Computed values

The reaction Hf(NEtMe)4 → C12H31HfN4* + H* (by C-H scission; Hf(NEtMe)4 = tetrakis(ethylmethylamido)hafnium) at a full inhibitor layer of (dimethylamino)trimethylsilane (bound by SiMe3(NMe2) → SiC5H14N* + ½ H2; 2.0 per nm²) on clean W(110) surface (surface cell area 1.48 nm², p = 10 Pa) was studied in transition-state theory on optB88-vdW//r2SCAN+rVV10 (remark: not checked against measurements; the inhibitors move aside, over an unknown barrier; with estimated vibrations), where its log10 of the back-reaction rate constant in s⁻¹ at 250 °C equals 2.9 and its log10 of the reaction probability per impingement at T = 250 °C equals -13.7.
The reaction HfCp(NMe2)3 → C11H22HfN3* + H* (by C-H scission; HfCp(NMe2)3 = (cyclopentadienyl)tris(dimethylamido)hafnium) at a full inhibitor layer of benzaldehyde (bound by benzaldehyde → C7H5O* + ½ H2; 2.5 per nm²) on clean Ru(0001) surface (surface cell area 1.57 nm², p = 10 Pa) was studied in transition-state theory on optB88-vdW//r2SCAN+rVV10 (remark: not checked against measurements; a product has no bond to the surface, and might desorb; with estimated vibrations), where its log10 of the back-reaction rate constant in s⁻¹ at 250 °C equals 9.0.